{"compound": "Ca₂Au₂Al", "space_group": "C2/c", "method": "DFT-r2SCAN", "lattice parameter along the a axis [Å]": 10.37, "lattice parameter b [Å]": 5.848, "unit-cell parameter c [Å]": 7.904, "density [g/cm^3]": 7.127, "average nearest-neighbor distance [Å]": 2.805, "∠(a, c) of the conventional cell [deg]": 103.1}
{"compound": "Ru₂RhAl₃", "space_group": "P4/mmm", "system": "Ag-on-Rh substitution, site fraction 1/4", "method": "MACE-MPA-0 (machine-learned potential)", "substitution energy [eV]": 1.84}
{"compound": "Ga7AlN6P2", "space_group": "Pm", "system": "neutral O interstitial, 32-atom cell", "method": "DFT-HSE06", "calculated E_gap (HOMO-LUMO) [eV]": 0.695}
{"compound": "vanadium trichloride (VCl₃)", "space_group": "P-31m", "method": "PBEsol+DMFT", "highest long-lived on-site d-electron moment in the paramagnetic (PM) phase [μB]": 2.013, "maximum instantaneous local moment of a d shell [μB]": 2.247}